According to optB88-vdW on rev-vdW-DF2 geometries, an ordered monolayer of the aminosilane C10H17NSi (O-H* + R-SiMe2(NMe2) → O-SiMe2R* + HNMe2, R = phenyl) on Si(111), with one OH on each top Si atom (2.61 molecules per nm², 2 per cell) (remark: not checked against measurements) has a reaction energy per molecule relative to the uncoated surface and gas-phase molecules (negative = favorable) of -1.16 eV.

At the r²SCAN+rVV10 on rev-vdW-DF2 geometries level, an ordered monolayer of the thiol C7H8S (R-SH → RS* + H*, R = benzyl, H* on a surface anion) on bare monoclinic HfO2(001) (2.53 molecules per nm², 2 per cell) (remark: not checked against measurements; the surface may rebuild to a lower form; includes a rearrangement of the surface) shows a reaction energy per molecule relative to the uncoated surface and gas-phase molecules (negative = favorable) of -2.27 eV.

According to rev-vdW-DF2, an ordered monolayer of the amine C10H6F17N (R-NH2 → RNH2*, R = 1H,1H,2H,2H-perfluorodecyl) on bare (001)-oriented monoclinic ZrO2 surface (molecules packed at 3.73 per nm², 1 to a cell) (remark: not checked against measurements; the surface may rebuild to a lower form) has a reaction energy per molecule relative to the uncoated surface and gas-phase molecules (negative = favorable) of -2.03 eV and a reaction energy per unit area relative to the uncoated surface and gas-phase molecules (negative = favorable) of -7.6 eV/nm².

At the r²SCAN+rVV10 on rev-vdW-DF2 geometries level, an ordered monolayer of the alcohol C10H5F17O (R-OH → RO* + H*, R = 1H,1H,2H,2H-perfluorodecyl, H* on a surface anion) on pristine GaN(10-10) (molecules packed at 2.03 per nm², 1 to a cell) (remark: not checked against measurements) shows a reaction energy per molecule relative to the uncoated surface and gas-phase molecules (negative = favorable) of -3.61 eV.

At the optB88-vdW on rev-vdW-DF2 geometries level, an ordered monolayer of the phosphonic acid C11H25O3P (R-PO(OH)2 → RPO3H* + ½ H2, R = undecyl) on clean silver (111) surface (molecules packed at 3.97 per nm², 2 to a cell) (remark: not checked against measurements) shows a reaction energy per molecule relative to the uncoated surface and gas-phase molecules (negative = favorable) of -2.47 eV.

According to optB88-vdW on rev-vdW-DF2 geometries, an ordered monolayer of the phosphonic acid C2H7O3P (R-PO(OH)2 → RPO3H* + ½ H2, R = ethyl) on clean aluminum (111) surface (molecules packed at 4.15 per nm², 2 to a cell) (remark: not checked against measurements; a thicker slab binds a little more weakly) has a reaction energy per molecule relative to the uncoated surface and gas-phase molecules (negative = favorable) of -2.86 eV.

At the rev-vdW-DF2 level, an ordered monolayer of the sulfonic acid C12H26O3S (R-SO3H → RSO3* + ½ H2, R = dodecyl) on clean gold (111) surface (molecules packed at 3.92 per nm², 2 to a cell) (remark: not checked against measurements; without the herringbone reconstruction) shows a reaction energy per molecule relative to the uncoated surface and gas-phase molecules (negative = favorable) of -0.98 eV, a reaction energy per unit area relative to the uncoated surface and gas-phase molecules (negative = favorable) of -3.9 eV/nm² and a bare-surface work function Φ0 of 5.49 eV.

At the BEEF-vdW on rev-vdW-DF2 geometries level, an ordered monolayer of the thiol C6H5F9S (R-SH → RS* + ½ H2, R = 1H,1H,2H,2H-perfluorohexyl) on pristine RuAl(110) (molecules packed at 3.19 per nm², 2 to a cell) (remark: not checked against measurements; r2SCAN+rVV10's magnetism here may be an artefact) shows a reaction energy per molecule relative to the uncoated surface and gas-phase molecules (negative = favorable) of -2.34 eV and a bare-surface work function Φ0 of 4.91 eV.

According to BEEF-vdW on rev-vdW-DF2 geometries, an ordered monolayer of the aminosilane C14H16F17NSi (O-H* + R-SiMe2(NMe2) → O-SiMe2R* + HNMe2, R = 1H,1H,2H,2H-perfluorodecyl) on hydroxylated wurtzite ZnO(0001), with 5.6 bridging OH per nm² (molecules packed at 2.22 per nm², 2 to a cell) (remark: not checked against measurements; the polar slab has an unscreened field) has a reaction energy per molecule relative to the uncoated surface and gas-phase molecules (negative = favorable) of -1.52 eV.

At the r²SCAN+rVV10 on rev-vdW-DF2 geometries level, an ordered monolayer of the phosphonic acid C10H6F17O3P (R-PO(OH)2 → RPO3H* + H*, R = 1H,1H,2H,2H-perfluorodecyl, H* on a surface anion) on bare tetragonal SrTiO3(001), SrO-ended (1.65 molecules per nm², 1 per cell) (remark: not checked against measurements; protons moved, so the layer isn't quite the equation's product) shows a reaction energy per molecule relative to the uncoated surface and gas-phase molecules (negative = favorable) of -4.46 eV.

According to rev-vdW-DF2, an ordered monolayer of the carboxylic acid C19H38O2 (R-COOH → RCOO* + H*, R = octadecyl, H* on a surface anion) on bare rutile TiO2(110) (5.23 molecules per nm², 2 per cell) (remark: not checked against measurements; sensitive to the slab's thickness; not every molecule is bonded to the surface; protons moved, so the layer isn't quite the equation's product) has a reaction energy per molecule relative to the uncoated surface and gas-phase molecules (negative = favorable) of -2.80 eV and a reaction energy per unit area relative to the uncoated surface and gas-phase molecules (negative = favorable) of -14.6 eV/nm².

At the BEEF-vdW on rev-vdW-DF2 geometries level, an ordered monolayer of the carboxylic acid C12H25NO2 (R-COOH → RCOO* + H*, R = 11-aminoundecyl, H* on a surface anion) on bare (001)-oriented monoclinic WO3 surface (molecules packed at 1.84 per nm², 1 to a cell) (remark: not checked against measurements; protons moved, so the layer isn't quite the equation's product) shows a reaction energy per molecule relative to the uncoated surface and gas-phase molecules (negative = favorable) of -1.58 eV.

According to rev-vdW-DF2, an ordered monolayer of the alkyne C8H6 (R-C≡CH → RCC* + ½ H2, R = phenyl) on clean tantalum (110) surface (molecules packed at 3.72 per nm², 2 to a cell) (remark: not checked against measurements) has a reaction energy per molecule relative to the uncoated surface and gas-phase molecules (negative = favorable) of -4.26 eV, a reaction energy per unit area relative to the uncoated surface and gas-phase molecules (negative = favorable) of -15.9 eV/nm² and a bare-surface work function Φ0 of 4.99 eV.

At the BEEF-vdW on rev-vdW-DF2 geometries level, an ordered monolayer of the carboxylic acid C7HF5O2 (R-COOH → RCOO* + ½ H2, R = pentafluorophenyl) on pristine NiAl(110) (molecules packed at 2.89 per nm², 1 to a cell) (remark: not checked against measurements) shows a reaction energy per molecule relative to the uncoated surface and gas-phase molecules (negative = favorable) of -1.69 eV and a bare-surface work function Φ0 of 4.91 eV.

According to optB88-vdW on rev-vdW-DF2 geometries, an ordered monolayer of the alkene C14H28 (Ge-H* + R-CH=CH2 → Ge-CH2CH2R*, R = dodecyl) on hydrogen-terminated germanium (111) surface with a single hydrogen atom on every outermost germanium atom (molecules packed at 3.61 per nm², 1 to a cell) (remark: not checked against measurements) has a reaction energy per molecule relative to the uncoated surface and gas-phase molecules (negative = favorable) of -2.68 eV.

According to BEEF-vdW on rev-vdW-DF2 geometries, an ordered monolayer of the thiol C12H10S (R-SH → RS* + ½ H2, R = biphenyl-4-yl) on clean cobalt (0001) surface (molecules packed at 3.17 per nm², 1 to a cell) (remark: not checked against measurements) has a reaction energy per molecule relative to the uncoated surface and gas-phase molecules (negative = favorable) of -1.65 eV and a bare-surface work function Φ0 of 5.14 eV.

According to r²SCAN+rVV10 on rev-vdW-DF2 geometries, an ordered monolayer of the sulfonic acid C6H6O3S (R-SO3H → RSO3* + ½ H2, R = phenyl) on clean copper (100) surface (molecules packed at 5.26 per nm², 2 to a cell) (remark: not checked against measurements) has a reaction energy per molecule relative to the uncoated surface and gas-phase molecules (negative = favorable) of -1.81 eV and a bare-surface work function Φ0 of 4.66 eV.

According to r²SCAN+rVV10 on rev-vdW-DF2 geometries, an ordered monolayer of the carboxylic acid C7H5F9O2 (R-COOH → RCOO* + H*, R = 1H,1H,2H,2H-perfluorohexyl, H* on a surface anion) on bare AlN(10-10) (2.16 molecules per nm², 1 per cell) (remark: not checked against measurements) has a reaction energy per molecule relative to the uncoated surface and gas-phase molecules (negative = favorable) of -5.50 eV.

At the r²SCAN+rVV10 on rev-vdW-DF2 geometries level, an ordered monolayer of the alcohol C4H10O (R-OH → RO* + H*, R = butyl, H* on a surface anion) on bare β-Ga2O3(010) (molecules packed at 2.91 per nm², 2 to a cell) (remark: not checked against measurements; the uncoated surface has a lower, rebuilt form) shows a reaction energy per molecule relative to the uncoated surface and gas-phase molecules (negative = favorable) of -2.48 eV.

At the r²SCAN+rVV10 on rev-vdW-DF2 geometries level, an ordered monolayer of the thiol C6H6S (R-SH → RS* + ½ H2, R = phenyl) on clean rhodium (111) surface (molecules packed at 3.22 per nm², 1 to a cell) (remark: not checked against measurements) shows a reaction energy per molecule relative to the uncoated surface and gas-phase molecules (negative = favorable) of -2.61 eV and a bare-surface work function Φ0 of 5.25 eV.

According to rev-vdW-DF2, an ordered monolayer of the thiol C12H26S (R-SH → RS* + ½ H2, R = dodecyl) on clean titanium (0001) surface (molecules packed at 4.49 per nm², 1 to a cell) (remark: not checked against measurements; r2SCAN+rVV10's magnetism here may be an artefact; without spin, though the layer may be magnetic) has a reaction energy per molecule relative to the uncoated surface and gas-phase molecules (negative = favorable) of -3.67 eV and a reaction energy per unit area relative to the uncoated surface and gas-phase molecules (negative = favorable) of -16.5 eV/nm².

According to rev-vdW-DF2, an ordered monolayer of the carboxylic acid C12H22O2 (R-COOH → RCOO* + ½ H2, R = undec-10-enyl) on bare Ru(0001) (5.29 molecules per nm², 1 per cell) (remark: not checked against measurements) has a reaction energy per molecule relative to the uncoated surface and gas-phase molecules (negative = favorable) of -2.07 eV, a reaction energy per unit area relative to the uncoated surface and gas-phase molecules (negative = favorable) of -11.0 eV/nm² and a bare-surface work function Φ0 of 5.35 eV.

According to r²SCAN+rVV10 on rev-vdW-DF2 geometries, an ordered monolayer of the thiol C6HF5S (R-SH → RS* + ½ H2, R = pentafluorophenyl) on clean iridium (111) surface (molecules packed at 2.62 per nm², 1 to a cell) (remark: not checked against measurements; a thicker slab probably binds a little more strongly; a ring has leant over, and binds through its carbons) has a reaction energy per molecule relative to the uncoated surface and gas-phase molecules (negative = favorable) of -2.48 eV.

According to optB88-vdW on rev-vdW-DF2 geometries, an ordered monolayer of the phosphonic acid C12H27O3P (R-PO(OH)2 → RPO3H* + ½ H2, R = dodecyl) on clean nickel (111) surface (molecules packed at 3.85 per nm², 1 to a cell) (remark: not checked against measurements) has a reaction energy per molecule relative to the uncoated surface and gas-phase molecules (negative = favorable) of -2.85 eV.